Within DFT-r2SCAN, rock-salt MgSe (Fm-3m) is found to have a ΔH_f of -1.46 eV per atom. Experiment gives MgSe (Fm-3m) a formation enthalpy of -272.3 kJ/mol (rocksalt, 298 K). Within r2SCAN+rVV10, AuAl2TiS5 (No. 7) is found to have a ΔH_f of -1.15 eV per atom. Within DFT-r2SCAN, CaPtGa2O5 (No. 63) is found to have a ΔH_f of -1.99 eV per atom. Within r2SCAN+rVV10, Ga2Sn2O3 (No. 147) is found to have a ΔH_f of -1.44 eV per atom. La2Re3O9 (P63/m) was studied in DFT-HSE06, where its ΔH_f equals -2.17 eV per atom. Mo2MnIr9 (P63/mmc) was studied in r2SCAN+rVV10, where its ΔH_f equals -0.31 eV per atom. SrLa2Re4O12 (No. 146) (no spin) was studied in DFT-HSE06, where its ΔH_f equals -2.13 eV per atom. Bi3NiO6 (No. 2) was studied in r2SCAN+U+rVV10, where its ΔH_f equals -1.24 eV per atom. Within DFT-r2SCAN, Ti5Co2Pd13 (No. 12) is found to have a ΔH_f of -0.56 eV per atom. W3Ni3BP2 (No. 189) was studied in DFT-r2SCAN, where its ΔH_f equals -0.24 eV per atom. Within DFT-HSE06, Hg2W9O27 (No. 8) is found to have a ΔH_f of -1.98 eV per atom. NaAg3O2F2 (No. 55) (no spin) was studied in DFT-r2SCAN, where its ΔH_f equals -1.07 eV per atom. Within DFT-r2SCAN, CuW2O6 (No. 2) is found to have a ΔH_f of -1.98 eV per atom. Within DFT-r2SCAN, V12Cu3Ga4AlN4 (R3) is found to have a ΔH_f of -0.73 eV per atom. Within DFT-r2SCAN, In5Ge3 (No. 156) is found to have a ΔH_f of 0.01 eV per atom. Cs2KOsO6 (No. 113) was studied in DFT-r2SCAN, where its ΔH_f equals -1.45 eV per atom. Mn2FeWO6 (No. 1) was studied in r2SCAN+U, where its ΔH_f equals -2.01 eV per atom. Within r2SCAN+rVV10, TaBF8 (No. 12) is found to have a ΔH_f of -3.29 eV per atom. Sc2MoO5 (No. 194) was studied in DFT-r2SCAN, where its ΔH_f equals -2.98 eV per atom. Ba2ZrMoO6 (No. 8) was studied in r2SCAN+U, where its ΔH_f equals -3.16 eV per atom. Within r2SCAN+rVV10, Zn2ZrS4 (P4122) is found to have a ΔH_f of -1.21 eV per atom. SrMg2H6 (No. 123) was studied in DFT-r2SCAN, where its ΔH_f equals -0.41 eV per atom. Within DFT-r2SCAN, α-quartz silicon dioxide (No. 154) is found to have a ΔH_f of -3.02 eV per atom. In experiments on it, the formation enthalpy is -910.7 kJ/mol, or -3.146 eV/atom (alpha quartz, single crystal, 298.15 K). Within DFT-r2SCAN, SrPdBi2 (No. 139) (no spin) is found to have a ΔH_f of -0.65 eV per atom.